[r2SCAN + T-matrix and Boltzmann transport] 3C-SiC (F-43m), Ni on C's site, neutral, 1e20 defects/cm³, 300 K, relaxation-time approximation (remark: this method missed its lab check; may not be converged in the phonon mesh): phonon frequency (below which 50% of the heat is carried) = 1.9 THz, phonon mean free path (below which 50% of the heat is carried) = 1400 nm